Calculated properties

GaN (wurtzite), Cr content 16.7% of cation sites, unstressed, disorder represented by a single Ga₄₀Cr₈N₄₈ quasirandom cell by HSE06 (remark: the same calculation in r2SCAN+rVV10 missed its lab check; the cell is held, and may deform if free) => optical permittivity perpendicular to c 6.04, optical permittivity along c 6.02
GaN (wurtzite), Nd content 33.3% of cation sites, unstressed, disorder represented by a single Ga₃₂Nd₁₆N₄₈ quasirandom cell by LDA (remark: the same calculation in r2SCAN+rVV10 missed its lab check) => optical permittivity perpendicular to c 7.20, optical permittivity along c 7.16
wurtzite GaN with Be on 4.17% of the cation sites and Si on 4.17% of the cation sites, stress-free, one quasi-random Ga44Be2Si2N48 cell by r2SCAN (remark: the same calculation in r2SCAN+rVV10 missed its lab check) => optical permittivity perpendicular to c 5.28, optical permittivity along c 5.44
ZnO (wurtzite), Mn content 25% of cation sites, unstressed, disorder represented by a single Zn₃₆Mn₁₂O₄₈ quasirandom cell by HSE06 (remark: the same calculation in r2SCAN+rVV10 missed its lab check; an electronic state is unsure) => optical permittivity perpendicular to c 3.81, optical permittivity along c 3.87
Mg/Sn co-substituted wurtzite GaN with cation-site fractions of 12.5% Mg and 12.5% Sn, unstressed, disorder represented by a single Ga₃₆Mg₆Sn₆N₄₈ quasirandom cell by HSE06 (remark: the same calculation in r2SCAN+rVV10 missed its lab check) => optical permittivity perpendicular to c 5.22, optical permittivity along c 5.40